First-principles data

| Compound | System | Method | Remark | Equilibrium trap charge state with EF at Ev of a-La2O3 [e] | q(EF = E_CBM), a-La2O3 [e] |
|---|---|---|---|---|---|
| an O vacancy with added F near the interface of amorphous La2O3 on amorphous SiO2 | 3.1 Å into the amorphous La2O3 from interface 1 | HISS | one site in one model; shallow levels aren't counted | 1 | -1 |